First-principles data

YGe3(010) deposited on CuAu3(100)
functional: r2SCAN+rVV10
W_sep: 2.63 J/m^2
closest atomic contact across the interface: 2.52 angstrom
contact potential difference (CPD): 0.0280 eV

LuNiSb(110) deposited on hexagonal BN(0001)
functional: r2SCAN+rVV10
W_sep: 0.393 J/m^2
closest atomic contact across the interface: 2.96 angstrom
potential step due to the interface dipole: 0.925 eV

I41/a CaWO4(001) on P-3m1 BaMg2P2(0001)
functional: r2SCAN+rVV10
W_sep: 0.997 J/m^2
closest atomic contact across the interface: 1.97 angstrom
potential step due to the interface dipole: 0.193 eV

SiB3 in Imma
functional: r²SCAN
exothermicity of the reaction with Mg(s): 1.31 eV per Mg atom
mass of Mg taken up in step 1 relative to initial sample mass: 10.0 %

TiSb2(110) deposited on TiSi2(010) (Fddd)
functional: r2SCAN+rVV10
W_sep: 2.33 J/m^2
closest atomic contact across the interface: 2.55 angstrom
contact potential difference (CPD): 0.267 eV

PdCoO2(01-12) deposited on Bi(01-12)
functional: r2SCAN+rVV10
W_sep: 0.953 J/m^2
closest atomic contact across the interface: 2.32 angstrom
contact potential difference (CPD): 0.946 eV

ZrNI/MoxW1−xS2 (x = 0.75) heterobilayer
functional: r2SCAN+rVV10 with HSE06 band edges
band offset CBM(ZrNI) − CBM(Mo0.75W0.25S2): -0.153 eV

TiSi2(010) (Cmcm) deposited on CsPbCl3(100)
functional: r2SCAN+rVV10
closest atomic contact across the interface: 2.41 angstrom
potential step due to the interface dipole: -0.199 eV